{"formula": "CH₃CH₂O(ads) on Rh(111) with an initial EtCp coverage of 1.9 per nm²", "case": "lateral cell area: 1.57 nm²", "xc": "rev-vdW-DF2", "remark": "this method missed its lab check on clean surfaces; the clean surface's cell may differ in width", "ΔE_ads relative to the clean surface (positive = weaker adsorption) [eV]": 0.23}
{"formula": "monoclinic HfO₂", "sg": "P2₁/c", "case": "complex of N substituting for O and Ti substituting for Hf (N_O–Ti_Hf), charge +2, spin 1/2, on the O site with 3 Hf at a mean 2.08 Å, about C1 symmetry, nucleus: Ti with 6 O at 1.92 to 2.26 Å and 1 N at 2.01 Å, part of the defect, 2.01 Å from the atom with the most spin", "xc": "hybrid DFT (HSE06)", "remark": "transition-metal guests' couplings missed their lab check; much of the isotropic part may be the PAW potential's error; the orbital term is left out, and may be large", "isotropic HFCC of titanium-47 [MHz]": 1.21}
{"formula": "a regular Si-Si bond with added F near the interface of SiO2 on Si0.5Ge0.5(001) strained to Si", "case": "1.6 Å into the Si0.5Ge0.5 from interface 1", "xc": "hybrid DFT (HSE06)", "remark": "one site in one model; a metastable level; the passivant doesn't stay bonded at the defect; its depth differs with its charge; this method missed its lab check", "+1/0 trap level above the Si₀.₅Ge₀.₅ valence band edge [eV]": 0.49, "0/-1 trap level above the Si₀.₅Ge₀.₅ valence band edge [eV]": 0.24}
{"formula": "alpha-Al2O3", "sg": "R-3c", "case": "Mg on Al's site next to Zn on Al's site, charge 0, spin 1, about C1 symmetry, nucleus: Al with 6 O at 1.83 to 2.01 Å, 1.84 Å from the atom with the most spin", "xc": "PBEsol on HSE06 geometries", "remark": "the isotropic part lacks core polarization", "²⁷Al Fermi contact coupling A_iso [MHz]": -8.87, "²⁷Al anisotropic hyperfine constant b (A∥ = a + 2b) [MHz]": 0.50}
{"formula": "monoclinic ZrO2", "sg": "P21/c", "case": "Sc on Zr's site, net spin 2 μB at charge +1 and 1 μB at charge 0, in a metastable form at charge 0", "xc": "hybrid DFT (HSE06)", "remark": "the same atoms are lower as another defect; from an extrapolated curve; such values missed their lab check", "ΔE_rel at q = +1, initial geometry q = 0 [eV]": 1.08, "Huang–Rhys factor in charge state +1, starting from the geometry of charge state 0": 29}
{"formula": "freestanding (101)-oriented rutile GeO₂ (P42/mnm) film 6 cation layers thick", "case": "2 by 1 cell, each surface having taken up 2 NH₃ for every 46 Å²", "xc": "r2SCAN on r2SCAN+rVV10 geometries", "remark": "not checked against measurements", "surface energy γ (mean of both faces, relative to the crystal and free NH3 at 0 K) [J m⁻²]": 0.66, "excess energy over bulk rutile (space group P42/mnm) and isolated NH₃ at 0 K [meV per cation]": 158.7, "total-energy change on adsorption per NH₃ added to the pristine slab (negative if stabilizing) [eV]": -1.637}
{"formula": "α-cristobalite SiO₂(101) with 4.9 Q³ silanols/nm²", "case": "surface O atom (bonded to H and Si, and to Hf of the adsorbate; level with the adsorbate-free surface's top heavy atom) beside the adsorbed product of the step O-Hf(NEt2)3* + H2S → O-Hf(NEt2)2(SH)* + HNEt2 (earlier: Hf(NEt2)4 binds at O-H and loses NEt2 as HNEt2), θ = 0.61 nm⁻²", "xc": "r2SCAN+rVV10", "remark": "the product may have lower forms", "interatomic distance between bonded O and H atoms [Å]": 0.97, "interatomic distance between bonded O and Si atoms [Å]": 1.65, "interatomic distance of the O-Hf bond (substrate to adsorbate) [Å]": 2.47}
{"formula": "cubic Y₂O₃", "sg": "Ia-3", "case": "Zn substituting for Y (Zn_Y), at the Y site with 6 O neighbors (average distance 2.28 Å), spin moment 3 μB in the +2 charge state and 2 μB in the +1 charge state, with the +2 charge state in a metastable structure", "xc": "HISS", "remark": "the same atoms are lower as another defect; the host itself traps this carrier about as well; this method missed its lab check", "E(+2/+1) - E_VBM [eV]": 0.46, "E_CBM - E(+2/+1) [eV]": 5.96}
{"formula": "tetragonal SrTiO₃", "case": "Re substituting for Ti (Re_Ti), charge +1, spin 1, about C1 symmetry, nucleus: O with 1 Ti at 1.91 Å, 1 Re at 2.00 Å and 2 Sr at 2.75 to 2.77 Å, 2.0 Å from the atom with the most spin", "xc": "r2SCAN on HSE06 geometries", "remark": "some of the distortion may be the host's own", "¹⁷O NQCC [MHz]": -2.78, "spin density integrated over the atom's Voronoi cell [electrons]": 0.077}
{"formula": "gallium phosphide GaP", "case": "Sb substituting for Ga (Sb_Ga), charge 0, atom: P with 3 Ga at 2.39 Å and 1 Sb at 2.61 Å, 2.6 Å from the defect", "xc": "HSE06 ΔSCF on r2SCAN geometries", "remark": "such values missed their lab check, which had only other elements; one k-point can split like atoms by about 0.3 eV", "ΔEB(P 2p) relative to the perfect crystal [eV]": 0.35}
{"formula": "monoclinic Ga₂O₃", "case": "complex of Fe substituting for Ga and Hf substituting for Ga (Fe_Ga–Hf_Ga), charge +1, spin 5/2, on the Ga site with 6 O at a mean 2.00 Å and the Ga site with 6 O at a mean 2.00 Å, about C1 symmetry, nucleus: O with 3 Ga at 1.87 to 2.09 Å and 1 Fe at 2.05 Å, 2.05 Å from the atom with the most spin", "xc": "r2SCAN on HSE06 geometries", "¹⁷O NQCC [MHz]": -2.45, "spin density integrated over the atom's Voronoi cell [electrons]": 0.101}
{"formula": "a-In₂O₃", "case": "In atom (bonded to 5 O at 2.12 to 2.18 Å) (the higher in coupling of 2 such), quenched sample no. 7, free of defects", "xc": "DFT (r2SCAN)", "remark": "such values missed their lab check, which had only other elements; a learned potential made the glass", "¹¹⁵In quadrupole coupling C_Q (eQV_zz/h) [MHz]": 383, "electric field gradient asymmetry parameter": 0.03}
{"formula": "Cl-for-O substitution in amorphous In-Zn oxide with 1 In to every 5 Zn", "case": "at an O site with original In–O bond lengths of 2.04, 2.08 and 2.13 Å", "xc": "DD-PBE0", "remark": "a learned potential made the glass; not checked against measurements; one site in one model; the ion has left its site, so it's more like an interstitial near a neutral vacancy", "E_CBM - E(+1/-1) [eV]": -0.15}
{"formula": "SiO₂/4H-SiC stack with (0001) and (000-1) interfaces", "case": "O vacancy with added 2 H (charge +2; 1.2 Å into the amorphous SiO2 from the interface at the Si face (0001) of 4H-SiC; nearest its centre are O at 1.2 Å, O at 2.1 Å and Si at 2.2 Å) in a stack", "xc": "PBEsol on HSE06 geometries", "remark": "atoms' shifts narrowly missed their lab check; one small model of the interface; the passivant doesn't stay bonded at the defect", "defect-induced initial-state O 1s core-level shift for one atom 1.2 Å from the defect center [eV]": 0.97, "defect-induced initial-state O 1s core-level shift for one atom 2.1 Å from the defect center [eV]": 2.98, "defect-induced initial-state Si 2p core-level shift for one atom 2.2 Å from the defect center [eV]": 1.57, "defect-induced initial-state O 1s core-level shift for one atom 2.2 Å from the defect center [eV]": 1.29, "defect-induced initial-state Si 2p core-level shift for one atom 2.6 Å from the defect center [eV]": 0.80, "defect-induced initial-state Si 2p core-level shift for one atom 2.8 Å from the defect center [eV]": 0.97}
{"formula": "(001)-(2×1) surface of Si, clean away from the reaction site", "case": "reaction SiHCl2* → SiCl2* + H* (decomposition of an adsorbed fragment; the group's H moves to a surface Si atom that is three or more bonds from its site, and its Si atom bonds to a surface Si atom that is two bonds from its site) at the two atoms of one dimer (Si-SiHCl2 and Si-H), lateral cell area of 2.36 nm²", "xc": "transition-state theory on r2SCAN+rVV10", "remark": "this method missed its lab check on barriers; a lower path may exist; the reference surface relaxed to a lower form", "base-10 logarithm of the barrier-crossing rate constant in s⁻¹ at 400 °C": 1.9, "base-10 logarithm of the barrier-crossing rate constant in s⁻¹ at 600 °C": 4.3, "base-10 logarithm of the barrier-crossing rate constant in s⁻¹ at 800 °C": 5.9, "base-10 logarithm of the barrier-crossing rate constant in s⁻¹ at 1000 °C": 6.9}
{"formula": "amorphous In-Ga-O with In:Ga = 2:1", "case": "In atom (with a share of the trapped electrons; neighbours O at 2.17, 2.23, 2.31 and 2.34 Å; nearest metal Ga at 2.76 Å; 1.94 Å from the defect) at an O vacancy holding one H (charge -1; as H on metal; the missing O was bonded to 1 In and 2 Ga; nearest metals Ga at 1.7 Å, Ga at 1.9 Å, In at 1.9 Å, In at 3.2 Å and In at 3.3 Å)", "xc": "HSE06 ΔSCF on r2SCAN geometries", "remark": "not checked against measurements; a learned potential made the glass; it may ionize in a larger cell; metals trap two of the electrons, and in HSE06 such forms are almost never as stable as charge +1; without the cell's charged background, about 0.2 eV higher per unit of positive charge", "ΔBE(In 3d) relative to the In mean in the defect-free film [eV]": -0.24}
{"formula": "BiSbTe₃", "sg": "P2/m", "case": "Nb substituting for Bi (Nb_Bi), ordered compound, μi set to the pure elements", "xc": "rev-vdW-DF2 with HSE06 band edges", "remark": "an unsure finite-size correction; not checked against measurements", "energy of defect formation with the Fermi level at the gap centre [eV]": 0.48, "thermodynamically stable charge state at EF = E_VBM + Eg/2 [e]": 2}
{"formula": "Ti₃SiC₂", "sg": "P6₃/mmc", "case": "interstitial O diffusion, at rest O takes a site of C and pushes that atom out, at the highest saddle for diffusion within the (001) plane, O next to 1 Si and 1 Ti, host Si displaced off the lattice sites", "xc": "DFT (r2SCAN)", "remark": "rough, from a coarse k-mesh", "relaxation volume ΔV_rel [Å³]": 7.4}
{"formula": "Ge", "case": "complex of Al at a substitutional site and N at a substitutional site (Al_Ge–N_Ge), total magnetic moment 0 μB for q = 0 and 1 μB for q = -1", "xc": "HISS + one-dimensional multiphonon theory with HSE06 coupling", "remark": "one charge is never the lowest (negative U); the carrier changes its orbital on the way; from an extrapolated curve; near or past the s-wave limit, so it only shows fast capture; such values missed their lab check badly, and real capture can be far faster", "σn (direct multiphonon, 300 K, q = 0) [cm²]": 1.5e-13}
{"formula": "gallium nitride GaN", "case": "complex of In substituting for Ga and a F interstitial defect (In_Ga–Fᵢ), charge -1, atom: In with 4 N at 2.12 to 2.13 Å and 1 F at 2.48 Å, part of the defect", "xc": "DFT (r2SCAN)", "ground-state Bader charge of In [e]": 1.57}
{"formula": "gas-phase ion-pair formation e⁻ + BMe2(CH2SiMe3) → BMe(CH2SiMe3)⁺ + CH3⁻ + e⁻", "xc": "ωB97M-V//ωB97X-D3(BJ)", "remark": "not checked against measurements", "thermodynamic threshold energy at 0 K [eV]": 9.72}
{"formula": "elementary step Si₃H₈* → SiH₃SiH₂* + SiH₃* over the Si termination of NbSi₂(10-12) in the presence of preadsorbed bromine (6.5 atoms/nm²)", "case": "lateral cell area: 1.53 nm²", "xc": "rev-vdW-DF2", "remark": "this method missed its lab check on clean surfaces' barriers; the surface itself rearranges; an adsorbed state may be short-lived; the layer rearranges into a higher form than its reference, and a lower one may exist; only an estimate, as no saddle converged", "Ea from the adsorbed reactant [eV]": 2.13}
{"formula": "O₂_ads → 2 O_ads on Ru(0001) (CO precoverage = 9.8 nm⁻²)", "case": "lateral cell area: 1.02 nm²", "xc": "harmonic transition-state theory on RPBE//rev-vdW-DF2", "remark": "any barrier to entering the layer is left out", "base-10 logarithm of the reaction probability per incident gas molecule at 300 °C, if not blocked by the layer": 0.0}
{"formula": "the aqueous cleavage of the Si-N bond of SiF3-NHBH2 (a cluster model of SiBN) by H3PO4", "case": "3 further explicit waters, etchant at 1 mol/L, associative path", "xc": "r2SCAN-D4/SMD//B3LYP-D4", "remark": "this method missed its lab check; in ωB97M-V/SMD it lies below a neighboring minimum, so is no barrier from that side", "free energy at 25 °C of the third activated complex (cleavage of the Si-N bond) with the separated reactants taken as zero [kJ/mol]": 24.2}
{"formula": "reaction of [Rh(NH₃)₃(H₂O)₃]³⁺ with NH₃ in water to yield [Rh(NH₃)₄(H₂O)₂]³⁺ and H₂O", "xc": "PBE0-D3(BJ)/SMD//B3LYP-D4 with no outer waters", "remark": "the same calculation in ωB97M-V/SMD missed its lab check; the method's mean absolute error on like measurements is 10.0 log units", "log stability constant (log₁₀ K) at 25 °C": 12.1}
{"formula": "clean, distorted cubic TaN(100) surface", "case": "N atom (bonded to 2 C and Zr) of intact adsorbed Zr(NEtMe)4, θ = 0.65 nm⁻²", "xc": "PBEsol ΔSCF on r2SCAN+rVV10 geometries", "remark": "its lab check passed, but had no case like this; the thin slab distorts; the surface is metastable, as it has a lower form; the slab is probably too thin, so it may be 0.4 eV off; the hole is probably overscreened in this small cell; a charge-transfer final state, so the main line may lie higher", "N 1s core-level binding energy relative to EF (calibrated against one experimental peak) [eV]": 398.79, "N 1s relative binding energy (substrate line set to zero) [eV]": 0.16}
{"formula": "gaseous Hf(MeCp)(NMe2)3", "case": "name: tris(dimethylamido)(methylcyclopentadienyl)hafnium", "xc": "binary-encounter-Bethe (BEB) theory on G0W0 levels//ωB97X-D3(BJ)", "remark": "not checked against measurements", "total electron-impact ionization cross section at 50 eV [Å²]": 45.2, "total electron-impact ionization cross section at 70 eV [Å²]": 47.3, "total electron-impact ionization cross section at 100 eV [Å²]": 45.7, "total electron-impact ionization cross section at 200 eV [Å²]": 35.9, "total electron-impact ionization cross section at 500 eV [Å²]": 20.9, "total electron-impact ionization cross section at 1000 eV [Å²]": 12.6}
{"formula": "phosphorus occupying ruthenium sites at a Σ7 (321)/[-111] symmetrical tilt boundary in RuAl with the CsCl structure", "case": "with 3.0 solute atoms per square nanometre", "xc": "LAK + Landauer transport", "remark": "the same calculation in r2SCAN missed its lab check on pure metals' clean boundaries; the solute changed the boundary's structure; may not be converged", "increase in resistance-area product over the clean boundary [fΩ m²]": 0.5, "AR [fΩ m²]": 1.68, "average electron reflection coefficient [%]": 69.6, "specific Landauer conductance (per unit area) [×10¹⁵ S/m²]": 0.4147}
{"formula": "amorphous Ga-Zn-O with Ga:Zn = 1:5", "case": "Zn atom (bonded to 4 O; 3.74 Å from the defect) at an O vacancy (charge 0; the missing O was bonded to 1 Ga and 3 Zn; nearest metals Zn at 1.5 Å, Zn at 1.6 Å, Zn at 1.6 Å, Ga at 2.6 Å and Zn at 3.2 Å)", "xc": "DFT (r2SCAN)", "remark": "such values missed their lab check; a learned potential made the glass", "⁶⁷Zn quadrupolar coupling constant C_Q [MHz]": -29.6, "electric field gradient asymmetry parameter": 0.53}
{"formula": "gas-phase reaction Hf(CH₃O)Cl₃ + CH₃OH → Hf(CH₃O)₂Cl₂ + HCl", "xc": "transition-state theory with Eckart tunneling on PBE0-D3(BJ)//ωB97X-D3(BJ)", "remark": "the same calculation in ωB97M-V missed its lab check on rates", "log₁₀ of the second-order rate constant (cm³ molecule⁻¹ s⁻¹) in the infinite-pressure limit at 100 °C": -15.2, "log₁₀ of the second-order rate constant (cm³ molecule⁻¹ s⁻¹) in the infinite-pressure limit at 200 °C": -15.0, "log₁₀ of the second-order rate constant (cm³ molecule⁻¹ s⁻¹) in the infinite-pressure limit at 300 °C": -14.8, "log₁₀ of the second-order rate constant (cm³ molecule⁻¹ s⁻¹) in the infinite-pressure limit at 400 °C": -14.6}
{"formula": "calcium fluoride CaF₂", "sg": "Fm-3m", "case": "complex of Na substituting for Ca and a H interstitial defect (Na_Ca–Hᵢ), charge 0, C2v symmetry, local vibrational mode: the highest of 4, an asymmetric F-H-F stretch", "xc": "DFT (r2SCAN)", "Δω_harm (H→D at the defect) [1/cm]": -444.4, "ν(H)/ν(D) (harmonic, H → D at the defect)": 1.386}
{"formula": "amorphous In-Ga-Zn oxide (In:Ga:Zn = 2:1:2)", "case": "O atom (bonded to 2 In and 1 Zn at 1.91 to 2.06 Å), defect-free, quenched sample 5", "xc": "DFT (r2SCAN)", "remark": "such values missed their lab check; a learned potential made the glass", "¹⁷O quadrupole coupling constant (C_Q) [MHz]": 4.88, "electric field gradient asymmetry parameter": 0.65}